| Compound | Symmetry | Theory | Result |
|---|---|---|---|
| hexagonal Pr(OH)3 | - | r2SCAN meta-GGA | energy separation between the two highest valence bands 0.57 eV |
| MnSc3Se6 | R3 | r2SCAN meta-GGA | modulus of rigidity (G) 11.5 GPa; Young's modulus E 32.7 GPa; Poisson's ratio 0.42; density 4.68 g/cc; modulus of hydrostatic compression 67.0 GPa; universal anisotropy index A^U 13 |
| Ba5Bi2OSe | P4/mmm | r2SCAN+rVV10 | bulk elastic modulus 36 GPa |
| ScMoO4 | No. 60 | r2SCAN+U | C44 85.3 GPa; C55 103 GPa; C66 123 GPa |
| Co(NH3)2Cl2 | C2/m | r2SCAN+U+rVV10 | Co 3d electron count per atom (filled states) 7.2; DOS-weighted average of E − E_VBM over occupied Co 3d states -2.69 eV; N 2p electron count per atom (filled states) 4.3; DOS-weighted average of E − E_VBM over occupied N 2p states -5.46 eV; H 1s electron count per atom (filled states) 0.5; DOS-weighted average of E − E_VBM over occupied H 1s states -6.69 eV |
| Bi6O7Cl3F | No. 62 | r2SCAN meta-GGA | hole effective mass along [100] 2.5 m_0; effective hole mass parallel to b 4.3 m_0; c-axis hole effective mass 4.3 m_0 |
| Ba2PaN3 | C2/m | r2SCAN meta-GGA | Ba 5p electron count per atom (filled states) 5.9; DOS-weighted average of E − E_VBM over occupied Ba 5p states -12.66 eV; Pa 6d electron count per atom (filled states) 2.2; DOS-weighted average of E − E_VBM over occupied Pa 6d states -2.41 eV; Pa 5f electron count per atom (filled states) 1.5; DOS-weighted average of E − E_VBM over occupied Pa 5f states -1.13 eV |
| Y5Ru4Pd | No. 123 | r2SCAN meta-GGA | density of states at the Fermi level 0.49 per eV per atom |